Simulation summary

vdW-DF2 predicts that rhombohedral Zr2CSn in R-3m has a lowest ω_opt(Γ) (< 0 if imaginary) of 73.71 cm^-1.

PET-OMat-S (machine-learned potential) predicts that hexagonal Pd2La2GeAs in P-6m2 (P = 2 GPa) has a lowest ω_opt(Γ) (< 0 if imaginary) of -37.02 cm^-1.

r2SCAN+D3(BJ) gives monoclinic calcium yttrium fluoride CaY2F8 in C2/m a lowest ω_opt(Γ) (< 0 if imaginary) of 57.46 cm^-1, an average high-frequency dielectric constant of 2.163 and a long-wavelength index of refraction (isotropic average) of 1.471.

PBEsol gives tetragonal tungsten ruthenium silicide WRu2Si in P4/mmm a lowest ω_opt(Γ) (< 0 if imaginary) of 138.3 cm^-1.

r²SCAN gives CaZrPbO5 in P-1 (+1.2% uniaxial strain along [100]) a lowest ω_opt(Γ) (< 0 if imaginary) of 64.16 cm^-1, an average high-frequency dielectric constant of 4.766 and a long-wavelength index of refraction (isotropic average) of 2.183.

PET-MAD-S 1.6 (machine-learned potential) gives Ag2ZnSiO4 in Pc (+1% uniaxial strain along [001]) a lowest ω_opt(Γ) (< 0 if imaginary) of 39.99 cm^-1.

r2SCAN+D3(BJ) gives orthorhombic germanium disulfide (GeS2) in Ibam a lowest ω_opt(Γ) (< 0 if imaginary) of 77.66 cm^-1, an orientation-averaged phonon thermal conductivity at 300 K of 7.320 W/(m K) and an isotopically pure lattice thermal conductivity κ_pure at 300 K, averaged over x, y and z of 7.611 W/(m K).

PBEsol gives cubic Sc6Mg2BO in Fm-3m a lowest ω_opt(Γ) (< 0 if imaginary) of 67.71 cm^-1.

MACE-MPA-0 (machine-learned potential) gives double perovskite BiErBa2O6 a lowest ω_opt(Γ) (< 0 if imaginary) of -113.4 cm^-1.

r²SCAN gives trigonal Mg2CaP2O8 in P-3 (in the unit cell of SrMg2P2O8) a lowest ω_opt(Γ) (< 0 if imaginary) of 93.84 cm^-1, an average high-frequency dielectric constant of 2.362, a long-wavelength index of refraction (isotropic average) of 1.537 and a Δn (ne − no) of 0.004.

PET-OMat-S (machine-learned potential) predicts that rhombohedral yttrium chromium fluoride YCrF6 in R-3 has a lowest ω_opt(Γ) (< 0 if imaginary) of 22.54 cm^-1.

LDA gives Cu3Au-type Pt3Zr ((001)-plane biaxial strain: -1.5%) a lowest ω_opt(Γ) (< 0 if imaginary) of 118.8 cm^-1.

PBEsol predicts that trigonal PbLaSbO6 in P312 ((11-20)-plane biaxial strain: -1%) has a lowest ω_opt(Γ) (< 0 if imaginary) of 85.66 cm^-1, an average high-frequency dielectric constant of 4.521 and a long-wavelength index of refraction (isotropic average) of 2.126.

PET-OMat-S (machine-learned potential) predicts that trigonal sodium lithium magnesium sulfide NaLiMgS2 in P3m1 has a lowest ω_opt(Γ) (< 0 if imaginary) of 112.4 cm^-1.

PET-MAD-S 1.6 (machine-learned potential) gives monoclinic potassium indium chloride K2InCl5 in C2 a lowest ω_opt(Γ) (< 0 if imaginary) of 50.10 cm^-1.

r²SCAN predicts that AlNbO4 in F-43m has a lowest ω_opt(Γ) (< 0 if imaginary) of 43.21 cm^-1.

HSE06 gives tetragonal intermetallic La4Cu3Zn in P4/mmm (P = 8 GPa) a lowest ω_opt(Γ) (< 0 if imaginary) of 44.03 cm^-1.

r²SCAN predicts that trigonal In4N2PSb in P3m1 ((0001)-plane biaxial strain: -1%) has a lowest ω_opt(Γ) (< 0 if imaginary) of 26.05 cm^-1.

r²SCAN gives monoclinic Ca5SeS3Te in Cm a lowest ω_opt(Γ) (< 0 if imaginary) of 83.11 cm^-1, an average high-frequency dielectric constant of 4.976 and a long-wavelength index of refraction (isotropic average) of 2.231.

r²SCAN predicts that MgPb2SnS4 in C2/m (at 3 GPa) has a lowest ω_opt(Γ) (< 0 if imaginary) of 53.80 cm^-1.

PET-OMAD-S (machine-learned potential) gives tetragonal lanthanum copper gallium germanide LaCu2GaGe in I4mm a lowest ω_opt(Γ) (< 0 if imaginary) of 39.71 cm^-1.

r²SCAN gives hexagonal cobalt silicide Co3Si in P6_3/mmc (uniaxially strained by +2.4% along [0001]) a lowest ω_opt(Γ) (< 0 if imaginary) of 59.68 cm^-1.

r2SCAN+D3(BJ) predicts that monoclinic AuNO2F6 in P2/m (P = 2 GPa) has a lowest ω_opt(Γ) (< 0 if imaginary) of 57.68 cm^-1.

r²SCAN gives monoclinic tantala (Ta2O5) in C2/m (P = 3 GPa) a lowest ω_opt(Γ) (< 0 if imaginary) of -109.1 cm^-1, an average high-frequency dielectric constant of 4.915 and a long-wavelength index of refraction (isotropic average) of 2.217. In the lab, Ta2O5 (phase not stated) at ambient pressure shows an electronic permittivity of 4.84 (refractive index squared) and a refractive index of 2.28 (at 400 nm).